Computed values

Crystal & Space group & Method & Average volume per atom [Å3/atom] \\
\hline
TiWN2 & P4/mmm & GGA-PBEsol & 9.6 \\